With LDA, we obtain for Nb2Rh2AsP (P21/m) (remark: doubtful: it includes the strain energy of another functional's geometry) a ΔE_mix vs. Pnma NbRhP and Pnma NbRhAs of -1.396 meV atom⁻¹.